First-principles data

[DFT (LDA)] CaMgSe2 (P4/mmm): volume = 22.4 Å³/atom
[MACE-MPA-0 (machine-learned potential)] ordered Ba₀.₂Sr₀.₈Te (C2/m): bulk modulus = 33 GPa